Q: What does ωB97M(2)//PBE0-D3(BJ) give for the gas-phase reaction SiH3(NSi2H6) + H2O → SiH2(NSi2H6)(OH) + H2 (NSi2H6: disilylamido) (remark: not checked against measurements; the barrier from the reactants' complex may be much higher)?
A: The one-step activation enthalpy at 298 K relative to the separated reactants is 134.7 kJ/mol.

Task: estimate the ωB97M-V//ωB97X-D3(BJ) result for the gas-phase dissociative ionization e⁻ + GaMe2(NEt2) → GaMe2⁺ + NEt2 + 2 e⁻ (remark: not checked against measurements).
Answer: thermochemical threshold at 0 K 9.25 eV